{"formula": "the gas-phase dissociative electron attachment e⁻ + RuS → Ru + S⁻", "xc": "ωB97M-V//ωB97X-D3(BJ)", "remark": "not checked against measurements; an atom's spin-orbit lowering may be too small", "E_th (thermochemical, 0 K) [eV]": 1.80}
{"formula": "dissociative electron attachment to gas-phase PdO(OH) forming OH⁻ and PdO", "xc": "B2GP-PLYP-D3(BJ)//ωB97X-D3(BJ)", "remark": "not checked against measurements", "E_th (thermochemical, 0 K) [eV]": 0.95}
{"formula": "gas-phase dissociative ionization e⁻ + GaH2(NMe2) → GaH2⁺ + NMe2 + 2 e⁻", "xc": "PBE0-D3(BJ)//ωB97X-D3(BJ)", "remark": "not checked against measurements", "E_th (thermochemical, 0 K) [eV]": 10.33}
{"formula": "gas-phase dissociative ionization e⁻ + SiMe2(NH2) → SiMe(NH2)⁺ + CH3 + 2 e⁻", "xc": "CCSD(T)//ωB97X-D3(BJ)", "remark": "not checked against measurements", "E_th (thermochemical, 0 K) [eV]": 10.00}
{"formula": "Te⁻ production from gas-phase TeH by electron attachment with H atom loss", "xc": "CCSD(T)//ωB97X-D3(BJ)", "remark": "not checked against measurements", "E_th (thermochemical, 0 K) [eV]": 0.83}
{"formula": "the gas-phase dissociative ionization e⁻ + GaF2Br → GaF2 + Br⁺ + 2 e⁻", "xc": "B2GP-PLYP-D3(BJ)//ωB97X-D3(BJ)", "remark": "not checked against measurements", "E_th (thermochemical, 0 K) [eV]": 15.23}
{"formula": "gas-phase dissociative electron attachment e⁻ + AsH2Ph → AsH2⁻ + Ph", "xc": "CCSD(T)//ωB97X-D3(BJ)", "remark": "not checked against measurements", "E_th (thermochemical, 0 K) [eV]": 1.89}
{"formula": "gas-phase dissociative ionization e⁻ + Sb(iPr)Cl2 → SbCl2 + iPr⁺ + 2 e⁻", "xc": "CCSD(T)//ωB97X-D3(BJ)", "remark": "not checked against measurements", "E_th (thermochemical, 0 K) [eV]": 9.75}